First-principles data

compound & case & functional & remark & O 1s BE (vs. E$_{vac}$ of the adsorbate-free surface, one-point calibration to experiment) [eV] & O 1s chemical shift referenced to the substrate's own O 1s line [eV] & initial-state part of BE(O 1s) − BE(substrate O 1s) [eV] & final-state relaxation term in BE(O 1s) − BE(substrate O 1s) [eV] \\
\hline
α-cristobalite SiO$_2$(101) slab with single (Q3) silanols at a coverage of 4.9 nm⁻² & O atom (in C3H7Cl2HfO; bonded to C and Hf) of the adsorbed product of the step O-HfCl3* + iPrOH → O-HfCl2(OiPr)* + HCl (earlier: HfCl4 binds at O-H and loses Cl as HCl), coverage = 0.61/nm2 & r²SCAN ΔSCF on r²SCAN+rVV10 geometries & its lab check passed, but had no case like this; the product may have lower forms & 536.98 & -0.99 & -0.27 & -0.72 \\